Task: estimate the r2SCAN meta-GGA result for N interstitial at a threading edge dislocation in silicon carbide (SiC) (P6_3mc, hexagonal) (4H polytype, Burgers vector 1/3⟨11-20⟩, line along [0001], glide plane (1-100), lowest core structure found, one defect per 10.1 Å of line).
Answer: distance from N to its nearest atom (at the core, charge 0) 1.71 Å, Löwdin charge of N (at the core, charge 0) -0.99 e, Hirshfeld moment of N (at the core, charge 0) 0.01 μB, distance of its best site from the core's centre (charge 0) 2.2 Å and excess Voronoi volume of its best site in the clean core (charge 0) 1.0 %